With transition-state theory on r2SCAN+rVV10, we obtain for the reaction Ru(tmm)(CO)3 → Ru(CO)3* + tmm* (Ru(tmm)(CO)3 = tricarbonyl(trimethylenemethane)ruthenium) at a full inhibitor layer of benzenethiol (bound by PhSH → C6H5S* + ½ H2; 5.4 per nm²), less one molecule per cell, on clean Cu(111) (surface cell area 1.48 nm², p = 10 Pa) (remark: not checked against measurements; a lower path may exist; from a constrained structure, not a true saddle; includes a rearrangement of the surface; the inhibitors move aside, over an unknown barrier; the top may be a constrained point on the way into the layer; with estimated vibrations) an Arrhenius activation energy at 250 °C, relative to the adsorbed state of 4.09 eV, a log10 of the pre-exponential factor for the reaction from the adsorbed state in s⁻¹ at 250 °C of 13.0, a log10 of the rate constant from the adsorbed state in s⁻¹ at 250 °C of -26.3 and a log10 of the reaction probability at 250 °C of -40.8.

Calculations on the reaction C2H3O2* + H2 → AcOH + H* at a full inhibitor layer of acetic acid (bound by AcOH + OH* → C2H3O2* + H2O; 3.4 per nm²) on OH-terminated amorphous SiO$_{2}$ (4.1 OH nm⁻²) (surface cell area 1.45 nm², p = 10 Pa) with transition-state theory on HSE06-D3(BJ)//r2SCAN+rVV10 (remark: r2SCAN+rVV10 missed its lab check on layers' densities and losses; one patch of a glass that a learned potential made; the slab has a lower form) yield an Arrhenius activation energy at 250 °C, relative to the adsorbed state of 1.72 eV, a log10 of the rate constant from the adsorbed state in s⁻¹ at 250 °C of -6.6, a log10 of the reverse rate constant in s⁻¹ at 250 °C of 2.4, an E$_{a}$,des of the gaseous product at 250 °C (Arrhenius) of 0.39 eV, a decadic logarithm of the rate constant for release of the gaseous product from the surface in s⁻¹ at 250 °C of 12.5 and a log10 of the reaction probability at 250 °C of -19.2.

With transition-state theory on optB88-vdW//r2SCAN+rVV10, we obtain for the reaction Ru(EtCp)2 → C14H17Ru* + H* (by C-H scission; Ru(EtCp)2 = bis(ethylcyclopentadienyl)ruthenium) at a full inhibitor layer of 1,3-dimethylimidazol-2-ylidene (bound by IMe → C5H7N2* + ½ H2; 3.8 per nm²) on clean Ru(0001) (surface cell area 1.57 nm², p = 10 Pa) (remark: not checked against measurements; a higher saddle may lie on the way; with estimated vibrations) an Arrhenius activation energy at 250 °C, relative to the adsorbed state of 2.81 eV, a log10 of the rate constant from the adsorbed state in s⁻¹ at 250 °C of -14.2, a log10 of the reverse rate constant in s⁻¹ at 250 °C of 10.7 and a log10 of the reaction probability at 250 °C of -25.5.

Calculations on the reaction OH* + Hacac → acac* + H2O (Hacac = acetylacetone (enol)) on model native oxide of Cu: Cu$_{2}$O(100), bridging OH coverage 5.6 per nm² (surface cell area 1.43 nm², p = 10 Pa) with transition-state theory on optB88-vdW//r2SCAN+rVV10 (remark: r2SCAN+rVV10 missed its lab check on sticking probabilities) yield an Arrhenius activation energy at 250 °C, relative to the adsorbed state of 0.82 eV, a log10 of the rate constant from the adsorbed state in s⁻¹ at 250 °C of 5.3, a log10 of the reverse rate constant in s⁻¹ at 250 °C of 10.0 and a log10 of the reaction probability at 250 °C of -4.6.

Calculations on the reaction N-H* + Ta(NtBu)(NMe2)3 → N-Ta(NtBu)(NMe2)2* + HNMe2 (Ta(NtBu)(NMe2)3 = (tert-butylimido)tris(dimethylamido)tantalum) on amorphous Si$_{3}$N$_{4}$ with surface densities of 4.3 NH$_{2}$ and 4.3 NH per nm² (surface cell area 1.16 nm², p = 10 Pa) with transition-state theory on ωB97M-V//r2SCAN+rVV10 (remark: r2SCAN+rVV10 missed its lab check on sticking probabilities; crowded by its periodic images; its edge-sharing tetrahedra may be unusually reactive; one patch of a glass that a learned potential made; the slab has a lower form) yield an Arrhenius activation energy at 250 °C, relative to the adsorbed state of 0.52 eV, a log10 of the rate constant from the adsorbed state in s⁻¹ at 250 °C of 6.1, a log10 of the reverse rate constant in s⁻¹ at 250 °C of 5.2 and a log10 of the reaction probability at 250 °C of -2.0.

Calculations on the reaction Cl* + PH2(tBu) → PH(tBu)* + HCl (PH2(tBu) = (tert-butyl)phosphine) on Si(100) (2×1) reconstructed surface with every dimer atom capped by one Cl (surface cell area 1.18 nm², p = 10 Pa) with transition-state theory on optB88-vdW//r2SCAN+rVV10 (remark: r2SCAN+rVV10 missed its lab check on sticking probabilities; a higher saddle may lie on the way; the saddle may be that of another motion) yield an Arrhenius activation energy at 250 °C, relative to the adsorbed state of 1.09 eV, a log10 of the rate constant from the adsorbed state in s⁻¹ at 250 °C of -0.1, a log10 of the reverse rate constant in s⁻¹ at 250 °C of 5.8 and a log10 of the reaction probability at 250 °C of -13.3.

With transition-state theory on r2SCAN+rVV10, we obtain for the reaction [C5H7O2]* + Ru(tmm)(CO)3 → [C5H7O2]Ru(tmm)(CO)2* + CO (Ru(tmm)(CO)3 = tricarbonyl(trimethylenemethane)ruthenium) at a full inhibitor layer of acetylacetone (enol) (bound by Hacac → C5H7O2* + ½ H2; 3.4 per nm²), less one molecule per cell, on bare TiN(100) (1.78 nm² cell, gas at 10 Pa) (remark: not checked against measurements; a structure isn't fully relaxed; from a constrained structure, not a true saddle; its electronic state is in doubt; with estimated vibrations) an Arrhenius activation energy at 250 °C, relative to the adsorbed state of 2.25 eV, a log10 of the pre-exponential factor for the reaction from the adsorbed state in s⁻¹ at 250 °C of 11.0 and a log10 of the rate constant from the adsorbed state in s⁻¹ at 250 °C of -10.7.

With transition-state theory on rev-vdW-DF2//r2SCAN+rVV10, we obtain for the reaction [C5H7O2]* + Mo(C6H6)2 → [C5H7O2]Mo(C6H6)* + C6H6 at a full inhibitor layer of acetylacetone (enol) (bound by Hacac + OH* → C5H7O2* + H2O; 3.6 per nm²) on OH-terminated amorphous Al$_{2}$O$_{3}$ (7.2 OH nm⁻²) (surface cell area 1.11 nm², p = 10 Pa) (remark: not checked against measurements; from a constrained structure, not a true saddle; one patch of a glass that a learned potential made; the slab has a lower form; the top may be a constrained point on the way into the layer; the true top may be higher; with estimated vibrations) an Arrhenius activation energy at 250 °C, relative to the adsorbed state of 1.90 eV and a log10 of the rate constant from the adsorbed state in s⁻¹ at 250 °C of -4.9.